DFT results

- Ti4P3 (space group I-43d), neutral P-on-Ti antisite, 28-atom cell, P-rich: HSE06 (remark: doubtful: it includes the strain energy of another functional's geometry) defect formation energy 0.80 eV
- ordered In0.6Ga0.4Te (space group C2/m): r2SCAN lattice parameter a 14.25 Å, length of lattice vector b 4.309 Å, length of lattice vector c 10.60 Å
- indium gallium arsenide In3Ga4As7 (space group R3), neutral vacant In site (Va(In)), cell size N_atoms = 28: HSE06 calculated maximum gap around the Fermi energy 0.801 eV, calculated occupied-unoccupied gap 0.000 eV
- CaIrSn intermetallic (space group P4/nmm), (100) slab, slab thickness = 8.8 Å: WC D(E) averaged from about 0.2 eV below to about 0.2 eV above EF 0.467 states/eV per atom
- Zr3Co3ZnHg2 intermetallic (space group Amm2): r2SCAN (remark: doubtful) isotropic shear modulus μ (Hill approximation) 52.17 GPa, Hill-averaged Young's modulus 137.1 GPa, Γ-point frequency of the computational cell's topmost phonon branch 254.8 1/cm, Poisson's ratio (Voigt–Reuss–Hill average) 0.314, longitudinal wave velocity of the polycrystalline aggregate 4.386 km s⁻¹, polycrystalline transverse sound velocity 2.285 km s⁻¹
- MnPd14Au intermetallic (space group P4/mmm), Cu incorporated on the Pd sublattice (Cu(Pd)) (site 3 of 5), sublattice concentration 1/28: HSE12s (remark: doubtful) total spin magnetic moment of the cell 18.66 Bohr magnetons
- ZrNbO4F (space group P2221), Cl incorporated on the O sublattice (Cl(O)) (next to 1 Nb), sublattice concentration 1/16: r2SCAN ΔE_sub 2.64 eV
- ordered In0.125Al0.875N (space group Pm), neutral vacant N site (Va(N)) (site 3 of 8), cell size N_atoms = 32: PBEsol (remark: doubtful) total spin magnetic moment of the cell 0.441 Bohr magnetons, highest spin magnetic moment among all atomic sites 0.021 Bohr magnetons
- tungsten titanium carbide WTiC2 (space group P31m): PBEsol+DMFT highest long-lived on-site d-electron moment in the paramagnetic (PM) phase 0.120 Bohr magnetons, maximum instantaneous local moment of a d shell 1.525 Bohr magnetons
- Heusler Co2MnGa (space group Fm-3m), Re substituting for Ga, 12.5% Re: r2SCAN D(E) averaged from about 0.4 eV below to about 0.4 eV above EF 0.649 states/eV per atom, total spin magnetic moment of the cell 37.39 Bohr magnetons, highest spin magnetic moment among all atomic sites 3.160 Bohr magnetons
- calcium tin oxide Ca6Sn2O (space group Fm-3m), (111) slab, slab thickness = 5.6 Å: PBEsol+D3(BJ) vacuum work function 3.25 eV
- BaSrSe2O6 (space group R-3), neutral Se interstitial, 30-atom cell, from the pure elements: r2SCAN defect formation energy 1.70 eV
- Na5HClF3 (space group Cm): SevenNet-0+D3(BJ) (machine-learned potential) atomic volume 14.4 Å³/atom
- monoclinic Cu2SiS3 (space group Cc), Sb substituting for Si, 16.7% Sb: r2SCAN lattice parameter a 6.337 Å, length of lattice vector b 11.10 Å, length of lattice vector c 6.504 Å, average distance from the impurity site to the 4 nearest atoms 2.564 Å, relative change in mean atomic volume 3.119 %
- TiNbCN (space group C2/m), Mn incorporated on the Ti sublattice (Mn(Ti)) (next to 5 C and 1 N), sublattice concentration 1/12: r²SCAN+rVV10 D(E) averaged from about 0.4 eV below to about 0.4 eV above EF 0.369 states/eV per atom, degree of spin polarisation around EF 4.09 %, total spin magnetic moment of the cell 3.871 Bohr magnetons, highest spin magnetic moment among all atomic sites 3.354 Bohr magnetons
- Cu2MnGeS4 (space group Fmm2): r2SCAN calculated VBM–CBM gap 0.31 eV; vs experiment: Cu2MnGeS4 (Pmn21): band gap 1.9 eV
- Ca3Rh8In intermetallic (space group R3m), Pt incorporated on the Rh sublattice (Pt(Rh)) (site 2 of 4), sublattice concentration 1/32: r2SCAN ΔE_sub -1.05 eV
- Ta5TiFe2 intermetallic (space group P-4m2): PBEsol atomic volume 15.6 Å³/atom
- Sc4Ir2In intermetallic (space group C2/m): r2SCAN D(E) averaged from about 0.4 eV below to about 0.4 eV above EF 0.523 states/eV per atom
- Cd2P3I (space group C2/c), (010) slab, slab thickness = 4.6 Å: HSEsol ionisation energy 4.70 eV
- ordered Cd0.6Zn0.4Se0.2Te0.8 (space group Imm2), (100) slab, slab thickness = 8.8 Å: MS0 electron affinity (EA) 3.72 eV
- ilmenite ZnSnO3, Ag incorporated on the Sn sublattice (Ag(Sn)), sublattice concentration 1/8: r²SCAN0 calculated occupied-unoccupied gap 0.000 eV, total spin magnetic moment of the cell 1 Bohr magnetons, highest spin magnetic moment among all atomic sites 0.485 Bohr magnetons
- quaternary Heusler CrFeCoGa (space group F-43m), Mo substituting for Cr, 1 in 8: PET-OMat-S (machine-learned potential) ΔE_sub -0.08 eV
- MgYAl4 intermetallic, film, in (100) orientation,, approximately 9 Å in thickness, {11-20}-oriented in the parent hexagonal frame, silver in place of the outermost magnesium: HSEsol D(E) averaged from about 0.2 eV below to about 0.2 eV above EF 0.400 states/eV per atom